trigonal AlBeNi2As (space group #156) by r2SCAN -> B_0 149 GPa
TiTa2FeCoGeC3 (space group P4mm) by r2SCAN -> B_0 226 GPa
orthorhombic CoVAs (space group #62) by r2SCAN -> B_0 171 GPa
TbPtIn (space group P-62m) by r2SCAN -> B_0 111 GPa